First-principles data

compound, symmetry, method, result
BaYBi, I4/mmm, PET-OMAD-S (machine-learned potential), formation energy -0.76 eV per atom
Ti5In, Amm2, r2SCAN-L, density of states within about 0.2 eV of the Fermi level 1.189 states/eV per atom